DFT results

C3H4CuN3S in P21/c | r2SCAN+rVV10 shifted to the HSE06 gap | E_onset (direct absorption, α = 1/μm) 3.91 eV | calculated offset of the absorption onset above the band gap 0.15 eV | E_onset (direct absorption, α = 10/μm) 4.06 eV | direct optical absorption coefficient α at λ = 589 nm 0.00 per μm | limiting efficiency of a 0.5-micrometre-thick solar cell based on the direct absorption spectrum 0.1 %
ErKO₈Se₂ in P3̄ | r2SCAN shifted to the HSE06 gap (remark: 4f levels left out) | E_onset (direct absorption, α = 1/μm) 6.65 eV | calculated offset of the absorption onset above the band gap 0.60 eV | E_onset (direct absorption, α = 10/μm) 7.12 eV | direct optical absorption coefficient α at λ = 589 nm 0.00 per μm | limiting efficiency of a 0.5-micrometre-thick solar cell based on the direct absorption spectrum 0.0 %
BiGaF6 in R-3 | r2SCAN shifted to the HSE06 gap with spin–orbit coupling | E_onset (direct absorption, α = 1/μm) 5.96 eV | calculated offset of the absorption onset above the band gap 0.26 eV | E_onset (direct absorption, α = 10/μm) 5.96 eV | direct optical absorption coefficient α at λ = 589 nm 0.00 per μm | limiting efficiency of a 0.5-micrometre-thick solar cell based on the direct absorption spectrum 0.0 %
boron oxide in C2/m | r2SCAN+rVV10 shifted to the HSE06 gap | E_onset (direct absorption, α = 1/μm) 7.64 eV | calculated offset of the absorption onset above the band gap 1.10 eV | E_onset (direct absorption, α = 10/μm) 8.84 eV | direct optical absorption coefficient α at λ = 589 nm 0.00 per μm | limiting efficiency of a 0.5-micrometre-thick solar cell based on the direct absorption spectrum 0.0 %
CaO₆RuSrY in Pc | r2SCAN shifted to the HSE06 gap | E_onset (direct absorption, α = 1/μm) 2.82 eV | calculated offset of the absorption onset above the band gap 0.02 eV | E_onset (direct absorption, α = 10/μm) 3.11 eV | direct optical absorption coefficient α at λ = 589 nm 0.00 per μm | limiting efficiency of a 0.5-micrometre-thick solar cell based on the direct absorption spectrum 6.7 %
Sr2GeS4 in Ama2 | r2SCAN+rVV10 shifted to the HSE06 gap | E_onset (direct absorption, α = 1/μm) 4.33 eV | calculated offset of the absorption onset above the band gap 0.58 eV | E_onset (direct absorption, α = 10/μm) 4.44 eV | direct optical absorption coefficient α at λ = 589 nm 0.00 per μm | limiting efficiency of a 0.5-micrometre-thick solar cell based on the direct absorption spectrum 0.0 %
K₃La₂O₆Y in C2/m | r2SCAN shifted to the HSE06 gap | E_onset (direct absorption, α = 1/μm) 5.34 eV | calculated offset of the absorption onset above the band gap 0.10 eV | E_onset (direct absorption, α = 10/μm) 5.75 eV | direct optical absorption coefficient α at λ = 589 nm 0.00 per μm | limiting efficiency of a 0.5-micrometre-thick solar cell based on the direct absorption spectrum 0.0 %
KNa2CuF6 in P21/c | r2SCAN shifted to the HSE06 gap | E_onset (direct absorption, α = 1/μm) 4.41 eV | calculated offset of the absorption onset above the band gap 0.23 eV | E_onset (direct absorption, α = 10/μm) 4.48 eV | direct optical absorption coefficient α at λ = 589 nm 0.00 per μm | limiting efficiency of a 0.5-micrometre-thick solar cell based on the direct absorption spectrum 0.0 %
C₃H₃AgN₂ in Pbca | r2SCAN+rVV10 shifted to the HSE06 gap | E_onset (direct absorption, α = 1/μm) 3.89 eV | calculated offset of the absorption onset above the band gap 0.05 eV | E_onset (direct absorption, α = 10/μm) 4.34 eV | direct optical absorption coefficient α at λ = 589 nm 0.00 per μm | limiting efficiency of a 0.5-micrometre-thick solar cell based on the direct absorption spectrum 0.1 %
CsMgScBr6 in P312 | r2SCAN+rVV10 shifted to the HSE06 gap | E_onset (direct absorption, α = 1/μm) 4.73 eV | calculated offset of the absorption onset above the band gap 0.01 eV | E_onset (direct absorption, α = 10/μm) 4.81 eV | direct optical absorption coefficient α at λ = 589 nm 0.00 per μm | limiting efficiency of a 0.5-micrometre-thick solar cell based on the direct absorption spectrum 0.0 %
AlFeLa₂O₆ in R3̄ | r2SCAN+U shifted to the HSE06 gap | E_onset (direct absorption, α = 1/μm) 3.96 eV | calculated offset of the absorption onset above the band gap 0.23 eV | E_onset (direct absorption, α = 10/μm) 4.49 eV | direct optical absorption coefficient α at λ = 589 nm 0.00 per μm | limiting efficiency of a 0.5-micrometre-thick solar cell based on the direct absorption spectrum 0.1 %
Sr4Ta2O9 in P-3c1 | r2SCAN shifted to the HSE06 gap | E_onset (direct absorption, α = 1/μm) 6.05 eV | calculated offset of the absorption onset above the band gap 0.27 eV | E_onset (direct absorption, α = 10/μm) 6.28 eV | direct optical absorption coefficient α at λ = 589 nm 0.00 per μm | limiting efficiency of a 0.5-micrometre-thick solar cell based on the direct absorption spectrum 0.0 %
SrBiO2(NO3) in Cm | r2SCAN shifted to the HSE06 gap | E_onset (direct absorption, α = 1/μm) 3.52 eV | calculated offset of the absorption onset above the band gap 0.25 eV | E_onset (direct absorption, α = 10/μm) 5.17 eV | direct optical absorption coefficient α at λ = 589 nm 0.00 per μm | limiting efficiency of a 0.5-micrometre-thick solar cell based on the direct absorption spectrum 1.1 %
CrSnF4 in C2/c | r2SCAN+U shifted to the HSE06 gap | E_onset (direct absorption, α = 1/μm) 3.15 eV | calculated offset of the absorption onset above the band gap 0.29 eV | E_onset (direct absorption, α = 10/μm) 4.89 eV | direct optical absorption coefficient α at λ = 589 nm 0.00 per μm | limiting efficiency of a 0.5-micrometre-thick solar cell based on the direct absorption spectrum 3.0 %
GdLa₃O₁₄Zr₄ in R3̄m | r2SCAN shifted to the HSE06 gap | E_onset (direct absorption, α = 1/μm) 5.62 eV | calculated offset of the absorption onset above the band gap 0.32 eV | E_onset (direct absorption, α = 10/μm) 6.37 eV | direct optical absorption coefficient α at λ = 589 nm 0.00 per μm | limiting efficiency of a 0.5-micrometre-thick solar cell based on the direct absorption spectrum 0.0 %
F₈Li₂UY in I4̄ | r2SCAN+U shifted to the HSE06 gap | E_onset (direct absorption, α = 1/μm) 3.29 eV | calculated offset of the absorption onset above the band gap 0.09 eV | E_onset (direct absorption, α = 10/μm) 3.92 eV | direct optical absorption coefficient α at λ = 589 nm 0.00 per μm | limiting efficiency of a 0.5-micrometre-thick solar cell based on the direct absorption spectrum 1.2 %